Computed values

optB88-vdW//PBE0-D3(BJ) predicts that the gas-phase reaction vtms → SiH(CH3)3 + C2H2 (vtms: vinyltrimethylsilane, SiC5H12) (remark: the same calculation in ωB97M-V missed its lab check on main-group barriers) has an activation enthalpy at 298 K (one step) of 343.4 kJ/mol.